VASP (PBEsol, Makov-Payne) gives HfO2 with an O vacancy on a threefold site next to Nb and La (Δμ(O) = −4 eV) a thermal depth of the first trapped electron of 1.78 eV, a photoionization energy of the first trapped electron of 2.68 eV and a binding energy (BE) of 1.08 eV.